HSE predicts that a (100)-oriented Ta₅Co surface (C2/m, monoclinic) (4.8 Å thin film) (remark: doubtful: it includes the strain energy of another functional's geometry) has a surface energy of 2.7 J/m².
WC predicts that a (100)-oriented La₃Cu surface (Imm2, orthorhombic) (9.0 Å thin film) (remark: doubtful: it includes the strain energy of another functional's geometry) has a surface energy of 1.1 J/m².
HISS gives a (001)-oriented YIr₄Ga₆ surface (I4̄2m, tetragonal) (9.2 Å thin film) (remark: doubtful: it includes the strain energy of another functional's geometry) a surface energy of 1.8 J/m².
HSE predicts that a (001)-oriented Hf₂CrN₃ surface (I4/mmm, tetragonal) (6.6 Å thin film) (remark: doubtful: it includes the strain energy of another functional's geometry) has a surface energy of 1.1 J/m².
r²SCAN predicts that a (110)-oriented TaNb₂As surface (I4̄, tetragonal) (14.5 Å thin film) has a surface energy of 1.8 J/m².
HISS gives a (110)-oriented Fe₅Co₃PdNi surface (P4mm, tetragonal) (5.7 Å thin film) (remark: doubtful: it includes the strain energy of another functional's geometry) a surface energy of 1.9 J/m².
HSE gives a (001)-oriented baryte-type cesium permanganate surface (11.9 Å thin film) a surface energy of 0.1 J/m².
SevenNet-l3i5 (machine-learned potential) gives a (112̄0)-oriented BaMgCu₂ surface (R3̄m, rhombohedral) (4.5 Å thin film) a surface energy of 0.5 J/m².
GGA-PBEsol predicts that a (100)-oriented BaCo₂B₂ surface (I4/mmm, tetragonal) (12.6 Å thin film) has a surface energy of 1.9 J/m².
GGA-PBEsol gives the (100) surface of Ag3PTe4 (Pmn21) (8.6 Å film) a surface energy of 0.2 J/m².
LDA gives a (110)-oriented ThSi2-type yttrium disilicide surface (13.8 Å thin film) (remark: doubtful: it includes the strain energy of another functional's geometry) a surface energy of 1.0 J/m².
rev-vdW-DF2 gives the (11-20) surface of Zn4SSe2Te (R3m) (4.0 Å film) (remark: doubtful: it includes the strain energy of another functional's geometry) a surface energy of 0.3 J/m².